DFT results

beta-V2O5, (001) plane strained biaxially by -2.4% by HSE06+D3(BJ) → lowest zone-centre optic mode frequency (negative when imaginary) 95.65 1/cm
MgLaAg2Hg2 in P-3m1 by HISS → V/N 23.6 Å^3/atom
Mg2Si2PSbAs2 in C2 by r²SCAN+rVV10 → directionally averaged hole effective mass (harmonic mean) 0.270 m_e, energy of mixing ΔE_mix (reference states: Mg2Si2PAs3 and Mg2Si2PSb3, both in space group C2) 8.594 meV atom⁻¹
MoB in I4_1/amd by r²SCAN → resistivity ρ at 300 K 13.4 micro-ohm cm [measured: resistivity = 45 μΩ cm (α, 298 K)]
Cu3AgCl4 in I-42m, (001) plane strained biaxially by -0.8% by HSE → calculated bandgap energy 2.18 eV
LaIrGaN in P4/nmm by PET-OMAD-S (machine-learned potential) → bulk modulus 130 GPa
Ag2CdGeSeTe3 in Cm by vdW-DF-C09 → V/N 30.6 Å^3/atom
Ba3In2O6 in I4/mmm, +2% [110] uniaxial strain by r²SCAN → lowest zone-centre optic mode frequency (negative when imaginary) 54.54 1/cm, average high-frequency dielectric constant 4.288, directionally averaged long-wavelength refractive index 2.071
LiScI4 in P2/m by evGW@r²SCAN → calculated bandgap energy 4.66 eV
NbAl in P21/m by PBEsol+DMFT → calculated bandgap energy 0.00 eV
Hf2W in C2/m by GGA-PBEsol → V/N 19.3 Å^3/atom
Sc6Al2CO in Fm-3m by TM → near-Fermi-level density of states (DOS, window half-width ≈ 0.2 eV) 0.495 states/eV per atom
CsMg4As3 in P4/mmm by r²SCAN → lattice parameter a 4.470 Å, unit cell dimension c 10.82 Å, ρ_calc 3.494 g/cm^3, average nearest-neighbour interatomic distance 2.797 Å
La2Bi in I4/mmm by GGA-PBEsol → lowest zone-centre optic mode frequency (negative when imaginary) 47.43 1/cm
KNa2CuO2 in I4/mmm by GGA-PBEsol → V/N 16.2 Å^3/atom
VWNbRu in F-43m, same cell size and shape as VWMoRu by OFR2 (remark: doubtful) → mean Fermi speed 2.805 10⁵ m/s